barium metaniobate (100) surface (space group Pmma, No. 51) / r2SCAN / γ_surf: 0.82 J m⁻²
Tm4AsS3 (space group Pm-3m, No. 221) / r²SCAN+rVV10 (remark: 4f moments left out) / magnetic moment per atom: 0.00 μB/atom